Calculated properties

Br6C6 in P21/c, no. 14, (100)-plane biaxial strain: +1.5% | HSE06+D3 | calculated lowest direct bandgap 3.684 eV | directional harmonic mean hole mass ⟨1/m_h*⟩⁻¹ 2.329 m₀ | strain energy E_s 0.137 meV per atom | mean in-plane normal stress in the tension-positive convention 0.114 GPa
NbTaC2 in P3m1 | DFT-r2SCAN | mean atomic volume 14.0 Å³/atom
Hf2O8SnZr in P-42m, no. 111 | DFT-PBEsol | ΔH_f -3.07 eV/atom
mercury(II) molybdate in P2/c, no. 13 | DFT-PBEsol | directional harmonic mean hole mass ⟨1/m_h*⟩⁻¹ 0.977 m₀
SiSrZn in P-6m2, no. 187 | SCAN+rVV10 | density of states within about 0.2 eV of the Fermi energy 0.342 states/eV per atom | mean carrier speed at the Fermi energy 4.364 10⁵ m/s
CuInIrZr in F-43m, no. 216 | DFT-r2SCAN | calculated bandgap 0.00 eV
Hg2GeSiP4 in I-4 | DFT-PBEsol | electron effective mass 0.06 m₀
AgAu4Ba2Sb3 in P-4m2, no. 115, +0.75% strain applied along the [110] axis | MACE-MPA-0 (machine-learned potential) | strain energy E_s 0.122 meV per atom | stress along the uniaxial loading direction (positive for tension) 0.198 GPa
CaInZn3 in I4mm, no. 107, (100)-plane biaxial strain: +2% | DFT-r2SCAN | lattice parameter a 4.285 Å | cell length c 11.48 Å | calculated density 5.536 g/cm3 | average nearest-neighbor distance 2.698 Å | minimum distance from Zn to its nearest neighbors 2.534 Å | longest Zn bond length in the first coordination shell 3.092 Å
AlRu3U2 in P63/mmc, no. 194 | DFT-PBEsol | mean atomic volume 16.4 Å³/atom
NaCl-type yttrium monoselenide, +0.8% strain applied along the [001] axis | PBEsol+SOC | density of states within about 0.2 eV of the Fermi energy 0.520 states/eV per atom | mean carrier speed at the Fermi energy 8.060 10⁵ m/s
Al2CoMn in P4/mmm, no. 123 | WC | orbital magnetic moment of the most magnetic element 0.024 Bohr magnetons
Cu2PbS4Zn in P-42m, no. 111 | PET-OMAD-S (machine-learned potential) | mean atomic volume 20.2 Å³/atom
SbSrTi in I4/mmm, no. 139 | DFT (LDA) (remark: doubtful: it includes the strain energy of another functional's geometry) | ΔH_f -0.62 eV/atom
GeTa2 in I4/mmm, no. 139 | DFT-PBEsol | mean atomic volume 16.7 Å³/atom
Fe4GaN2Zn in P-6m2, no. 187 | r2SCAN+rVV10 | density of states within about 0.2 eV of the Fermi energy 0.425 states/eV per atom | near-E_F spin polarization -9.25 % | max. atomic spin moment m_s 2.649 Bohr magnetons
Sc2RuPt in Fm-3m | LAK | mean atomic volume 17.5 Å³/atom
Co2Fe9Mn in P4/mmm, no. 123 | PET-OMat-S (machine-learned potential) (remark: without LO-TO splitting) | top zone-centre optical mode 258 cm^-1
Al3As2B3Sb4 in P3m1, no. 156 | DFT-r2SCAN | density of states within about 0.4 eV of the Fermi energy 0.067 states/eV per atom
C2H6Zn in P21/c, at 2 GPa | r2SCAN+rVV10 | electron effective mass 0.91 m₀
AuCu2Ni3 in P6/mmm, no. 191 | PET-OMat-S (machine-learned potential) | second-order elastic constant C44 42.32 GPa | ν_H 0.292 | speed of sound (longitudinal, polycrystalline) 4.752 km s⁻¹ | transverse wave speed c_T in a polycrystalline solid 2.575 km s⁻¹ | Debye temperature from elastic constants 352.8 K
BeCd3Mg2Se6 in P3m1, no. 156 | DFT-PBEsol | ΔH_f -0.75 eV/atom
Ga2InSe2Te, two-dimensional structure | DFT-PBEsol | directional harmonic mean hole mass ⟨1/m_h*⟩⁻¹ 0.223 m₀
Ba2CoLaO6 in Fm-3m, no. 225, (001)-plane biaxial strain: +2% | DFT-PBEsol | mean atomic volume 14.9 Å³/atom